Simulation summary

Crystal; Symmetry; Method; Remark; Energy of the lowest plasmon for the best-conducting or the mean polarisation [eV]
rock-salt YSb; -; r2SCAN, for the best-conducting or the mean polarisation; above a zero of ε1 at 0.53 eV that is too damped to count; 14.92
V4BeC2; Cmcm; r2SCAN, for the best-conducting or the mean polarisation; above a zero of ε1 at 0.92 eV that is too damped to count; 23.46